Compound; System; Functional; Remark; Result
amorphous-Al2O3/ZnO(11-20) stack; "Zn atom (bonded to 4 O at 1.97 to 1.98 Å; 5.6 Å into the ZnO from the interface) in a stack"; HSE06 ΔSCF; "atoms' shifts narrowly missed their lab check; one small model of the interface"; core-level Zn 2p binding-energy shift (relative to the mean line inside the ZnO) 0.00 eV
the reaction SiH3N(CH3)2* → N(CH3)2* + SiH3* on Si-terminated CoSi2(111); -; optB88-vdW//rev-vdW-DF2; "the same calculation in rev-vdW-DF2 missed its lab check; the surface itself rearranges; only an estimate, as no saddle converged"; "activation barrier from the adsorbed reactant 0.78 eV; energy of the transition state relative to the gas-phase reactant -0.26 eV"